Simulation summary

Formula; Space group; System; Functional; Result; experimental value
orthorhombic lithium metasilicate; C222₁; -; r2SCAN meta-GGA; ΔHf -2.70 eV/atom; Li2SiO3 (Cmc21): formation enthalpy -2.8469 eV/atom (298 K)
triclinic Li₁₀Zn₂O₇; P-1; -; HSE06 hybrid DFT; theoretical lowest direct bandgap 5.08 eV; -
hexagonal LiIr₂Hg₃In₆; P6/mmm; -; r2SCAN meta-GGA; volume 23.4 Å³ per atom; -
orthorhombic SrSm₂BeO₅; C222₁; -; HSE06 hybrid DFT; "density 7.18 g/cm3; ΔE vs. competing phases 50 meV per atom"; -
tetragonal Pd₄Ge; I4/m; -; DFT (PBE); volume 15.3 Å³ per atom; -
monoclinic Zr₄Ni₃Be₅; Pm; without spin polarization; r2SCAN meta-GGA; bulk modulus B 134 GPa; -
orthorhombic CsKCdO₂; Pnma; -; r2SCAN meta-GGA; electronic contribution to the dielectric constant from r2SCAN 3.75; -
tetragonal ErMo₂O₇; I4/mmm; -; r2SCAN meta-GGA; ΔHf -2.48 eV/atom; -
hexagonal Li₂OsIr₃; P6₃/mmc; -; r2SCAN meta-GGA; volume 13.8 Å³ per atom; -
monoclinic AgHg₄O₄F; C2/c; -; r2SCAN+rVV10; ΔHf -0.46 eV/atom; -
cubic Sc₅Mg₃Pd₂Cd₂; F-43m; -; r2SCAN meta-GGA; "density 4.72 g/cm3; ΔE vs. competing phases 6 meV per atom; atomization energy per atom 3.40 eV/atom; Fermi-level density of states 0.72 per eV per atom"; -
hexagonal BaInI₂Cl; P-6m2; -; r2SCANh; ΔHf -1.68 eV/atom; -
hexagonal Hf₃Ta₂Ir₃; P6₃/mcm; -; r2SCAN meta-GGA; ΔHf -0.81 eV/atom; -
cubic MnPdF₆; Fm-3m; -; r2SCAN+U; theoretical lowest direct bandgap 1.64 eV; -
trigonal cobalt tetrafluoride; P3; -; r2SCAN+U; ΔHf -1.66 eV/atom; -
tetragonal cupric oxide; P4₂/mmc; double counting: following, kelvin: 600; PBEsol+DMFT at 600 K, paramagnetic; "largest long-time local moment (z component, paramagnetic DMFT) 0.8 Bohr magnetons; largest equal-time local moment along one axis in DMFT 0.93 Bohr magnetons"; -